DFT results

Compound & Space group & System & Method & Remark & Result \\
\hline
Zr2PdAl3 & P63/mmc & (10-10) surface, 9.2 Å film & GGA-PBEsol & - & density of states within about 0.2 eV of the Fermi level 0.930 states/eV per atom \\
Si5C3 & P3m1 & (11-20) surface, 6.3 Å film & HSE & doubtful: it includes the strain energy of another functional's geometry & surface energy 1.54 J/m² \\
Zr$_{3}$CuAl$_{3}$Ge$_{2}$ & P-62m & neutral germanium vacancy, supercell size: 27 atoms, reference: pure elements & HSE & doubtful: it includes the strain energy of another functional's geometry & formation energy 3.13 eV \\
MnNiSn$_{4}$ & I422 & - & GGA-PBEsol & - & magnetic moment 0.31 μB per atom \\